DFT results

According to ωB97M-V/SMD//B3LYP-D4, the fourth transition state in the aqueous oxidation of the Al-P bond of Al(OH)2(H2O)-PH2 (a cluster model of AlP) by H2O2 (3 further explicit waters, etchant at 1 mol/L, multistep oxidation; at this point: P-O forms, Al-P breaks, O-O breaks and H transfer) (remark: probably too high, as this functional overestimates saddles with a long O-O bond) has a WBI of the Al–P bond to the leaving group of 0.21, an intrinsic atomic orbital (IAO) charge on the Al center of 1.46 e and an IAO charge on the leaving P of 0.37 e.